Simulation summary

[optB88-vdW//rev-vdW-DF2] Rh(CH2CHCH2)3 adsorbed on the Rh(111) surface (remark: the same calculation in rev-vdW-DF2 missed its lab check on binding energies): free energy of adsorption with harmonic vibrational contributions at 200 °C and 10 Pa = -0.02 eV, free energy of adsorption with harmonic vibrational contributions at 300 °C and 10 Pa = 0.25 eV, free energy of adsorption with harmonic vibrational contributions at 400 °C and 10 Pa = 0.52 eV
[LAK on r2SCAN geometries] InGaZnO4 in the amorphous state, O atom (bonded to 4 Zn; 3.94 Å from the defect) at interstitial H (charge +1; as a hydroxyl; nearest metals Zn at 2.4 Å, Ga at 2.5 Å, In at 2.8 Å, In at 2.9 Å and Zn at 2.9 Å) (remark: such values missed their lab check; a learned potential made the glass; includes a lasting rearrangement of the glass; the sign means little, as η is near 1): ¹⁷O QCC (C_Q) = 1.55 MHz
[r2SCAN] interstitial hydrogen in amorphous indium gallium zinc oxide (In:Ga:Zn = 1:1:4), two H–Zn bonds (1.64 Å, 1.67 Å), first O neighbour of H at 2.63 Å, defect in the -1 charge state (remark: a learned potential made the glass; this method's wavenumbers just missed their lab check): largest harmonic wavenumber of the hydrogen vibrations = 1659 1/cm, q_Bader(H) = -0.42 e
[rev-vdW-DF2] reaction Ru(CH2CHCHCH2)(PhEt)* → Ru(CH2CHCHCH)(PhEt)* + H* on Ru(10-15), PhEt: ethylbenzene (remark: this method puts whole depositions too far uphill): surface reaction energy ΔE, each adsorbate in its own cell = -1.65 eV
[r2SCAN] SiC (polytype 3C, space group F-43m, dopant P, C-site dopant occupancy 3.12%, concentration 1.5×10²¹ cm⁻³), periodic dopants in charge state q = 0, undoped lattice parameters from r2SCAN, w/o SOC (remark: not checked against measurements): rms electron–defect scattering matrix element of the dopant multiplied by supercell volume Ω, for q = 1.44 Å⁻¹ at 0.00 eV from the conduction band edge = 61 eV Å³
[CCSD(T)//ωB97X-D3(BJ)] the gas-phase dissociation NO2 → NO + O (remark: not checked against measurements): bond dissociation energy (BDE) at 0 K = 3.01 eV
[r2SCAN+rVV10] vacancy-compensated Y-doped Pca2₁ HfO2, Y on 12.5% of cation sites and vacancies on 3.12% of O sites, zero stress, one Hf28Y4O62 special quasirandom structure (SQS): mean static relative permittivity at constant strain = 22.0, εaa(0) at fixed strain, a being the long axis = 19.1, static relative permittivity εr along the b axis at constant strain = 22.1, static dielectric constant along the polar c axis at fixed strain = 24.8
[PBEsol] TiO2 in its anatase form, (001) film strained 50% of the way to the lattice of SrVO3, space group I41/amd, the ideal anatase cell's axes a ≤ b (remark: not checked against measurements): lattice parameter a = 3.790 Å, lattice parameter b = 3.790 Å, cell parameter along the c axis = 9.475 Å, Vf.u. = 34.03 Å3